Ge in Fd-3m, interstitial H at the 90° Shockley partial, Burgers vector 1/6⟨112⟩, line along ⟨110⟩, glide plane (111), core structure: glide set, with the single-period reconstruction, one defect per 16.1 Å of line by r2SCAN meta-GGA -> H nearest-neighbour distance at the dislocation core (q = -1) 1.54 Å, net atomic charge of H at the dislocation core from Löwdin population analysis, charge state -1 -0.04 e, separation between the most favourable binding site and the centre of the dislocation core in charge state -1 0.4 Å, excess Voronoi cell volume in the defect-free core at its preferred segregation site (charge state -1) -0.2 %